optB88-vdW gives ZnSnS in Cmcm (at 1 GPa) a volume of 22 A^3/atom. PBEsol predicts that Cs2HfClBr5 in No. 107 (with the lattice vectors of Cs2TiClBr5) (remark: doubtful) has a hole conductivity effective mass (directional harmonic mean) of 1.076 m_0.